{"compound": "AlB3N2As2", "space_group": "Cmm2", "method": "r2SCAN", "density of states within about 0.4 eV of the Fermi energy [states/eV per atom]": 0.207, "ω_max(Γ) of the simulation cell [cm-1]": 824.1}
{"compound": "MgHg2Te3", "space_group": "Cmc21", "method": "PET-OMAD-S (machine-learned potential)", "atomic volume [A^3/atom]": 34}
{"compound": "KNaLi2Te2", "space_group": "P4mm", "method": "PET-MAD-S 1.6 (machine-learned potential)", "C44 [GPa]": 10.64, "Voigt-Reuss-Hill Poisson ratio ν_VRH": 0.269, "polycrystalline longitudinal sound velocity [km s⁻¹]": 3.480, "vt (polycrystal) [km s⁻¹]": 1.957, "Debye temperature derived from elastic moduli [K]": 214.6}
{"compound": "BeHg4S4Se", "space_group": "R3m", "method": "r2SCAN+D4", "atomic volume [A^3/atom]": 24}
{"compound": "Zn6S3Se2Te", "space_group": "R3m", "method": "PBEsol", "remark": "doubtful: the gap is so narrow that the bands may be inverted", "reciprocal of the direction-averaged inverse hole effective mass [mₑ]": 0.267}
{"compound": "TaRu5Si4", "space_group": "P4/mmm", "method": "HSEsol", "density of states within about 0.2 eV of the Fermi energy [states/eV per atom]": 0.285}
{"compound": "K2CdThTe2S2", "space_group": "P2/m", "method": "PBEsol", "atomic volume [A^3/atom]": 31}
{"compound": "Rh2NiGe", "space_group": "P4/mmm", "method": "HSE06", "remark": "without LO-TO splitting", "ω_max(Γ) [cm-1]": 287}
{"compound": "CaAgTeCl", "space_group": "R-3m", "method": "PET-OMat-S+D3(BJ) (machine-learned potential)", "heat of formation [eV/atom]": -1.4}
{"compound": "CdPbSTe", "space_group": "Pmm2", "method": "r2SCAN", "atomic volume [A^3/atom]": 30}
{"compound": "SrZrNi2", "space_group": "P4/mmm", "method": "r2SCAN", "theoretical band gap Eg [eV]": 0.0}
{"compound": "MnFeInGa", "space_group": "Pmmm", "system": "(010) in-plane biaxial strain of -2%", "method": "SevenNet-l3i5 (machine-learned potential)", "remark": "doubtful: it relaxed to a cell whose proportions differ from the given one's by over 8%", "atomic volume [A^3/atom]": 15}
{"compound": "BaMg", "space_group": "Pm-3m", "method": "r2SCAN", "atomic volume [A^3/atom]": 42}
{"compound": "Rb2SiP2", "space_group": "Ibam", "method": "r2SCAN+D3(BJ)", "heat of formation [eV/atom]": -0.6}
{"compound": "Rb2NaZnF6", "space_group": "Fm-3m", "method": "PBEsol", "remark": "without LO-TO splitting", "ω_max(Γ) [cm-1]": 442}
{"compound": "Ta2Co", "space_group": "I4/mcm", "system": "(110) in-plane biaxial strain of +1%", "method": "optB88-vdW", "remark": "doubtful: the average over energy may be far from the value at the Fermi level itself, and can even change the other way", "density of states within about 0.2 eV of the Fermi energy [states/eV per atom]": 0.859}
{"compound": "Mo2GaC", "space_group": "P-6m2", "lab value": "Mo2GaC (P63/mmc): density = 8.79 g/cm³ (theoretical density from lattice parameters)", "method": "r2SCAN", "a-axis lattice constant [Å]": 2.913, "length of lattice vector c [Å]": 7.091, "mass density [g/cm^3]": 8.722, "mean distance to the closest neighbouring atom [Å]": 2.314}
{"compound": "K3Sb", "space_group": "P63/mmc", "lab value": "band gap = 1.1 eV (hexagonal, n-type photocathode)", "method": "GW (G₀W₀@PBE)", "theoretical lowest direct band-gap energy E_dir [eV]": 0.831}
{"compound": "In2Al5Sb4As3", "space_group": "R3m", "method": "r2SCAN", "atomic volume [A^3/atom]": 28}
{"compound": "Ca2LaNbO6", "space_group": "C2/m", "method": "SevenNet-l3i5+D3(BJ) (machine-learned potential)", "compression modulus [GPa]": 128}
{"compound": "TiTa3N4", "space_group": "P-6m2", "system": "lattice parameters set to TiMo3N4 values", "method": "LDA", "density of states within about 0.2 eV of the Fermi energy [states/eV per atom]": 0.424}
{"compound": "TaMo2AlB8", "space_group": "P6/mmm", "method": "PET-OMAD-S (machine-learned potential)", "heat of formation [eV/atom]": -0.4}
{"compound": "Mg2Ga", "space_group": "P4/nmm", "method": "MACE-MPA-0 (machine-learned potential)", "lowest zone-center optical phonon frequency (negative if imaginary) [cm-1]": 77.80}
{"compound": "ZrMo2N3", "space_group": "P4/mmm", "method": "PET-OMat-S (machine-learned potential)", "lowest zone-center optical phonon frequency (negative if imaginary) [cm-1]": -287.2}
{"compound": "Ti2PtNiGe2", "space_group": "R3m", "system": "uniaxially strained by +1% along [0001]", "method": "SevenNet-l3i5 (machine-learned potential)", "atomic volume [A^3/atom]": 16}
{"compound": "CaMgPd2Al2", "space_group": "P-3m1", "method": "PET-OMAD-S (machine-learned potential)", "remark": "without LO-TO splitting", "ω_max(Γ) [cm-1]": 322}
{"compound": "ScIn2SbTe6", "space_group": "Pm", "method": "r2SCAN+rVV10", "lowest zone-center optical phonon frequency (negative if imaginary) [cm-1]": 19.74}
{"compound": "CsClF6", "space_group": "R-3", "system": "(0001) in-plane biaxial strain of +1.6%", "method": "SevenNet-l3i5 (machine-learned potential)", "strain energy Es [meV atom⁻¹]": 0.507, "⟨σ∥⟩ (tension positive) [GPa]": 0.267}
{"compound": "Sr2PdPtH8", "space_group": "C2/m", "method": "r2SCAN", "reciprocal of the direction-averaged inverse hole effective mass [mₑ]": 0.859, "ω_max(Γ) of the simulation cell [cm-1]": 2145, "mixing energy relative to SrPtH4 and SrPdH4 in the Immm structure [meV atom⁻¹]": 0.117}
{"compound": "Sr4AsBiO", "space_group": "I4mm", "method": "r2SCAN+D3(BJ)-ATM", "low-frequency dielectric constant": 19}
{"compound": "CdSnSiO5", "space_group": "C2/c", "system": "uniaxial [001] strain of -2.4%, laterally clamped", "method": "r2SCAN+SOC", "strain energy Es [meV atom⁻¹]": 4.905, "uniaxial stress (+ tensile, − compressive) [GPa]": -5.484}
{"compound": "kesterite Ag2ZnGeS4", "space_group": "I-4", "lab value": "Ag2ZnGeS4 (phase not stated): band gap = 2.5 eV (powder)", "method": "HSE06", "theoretical band gap Eg [eV]": 2.2}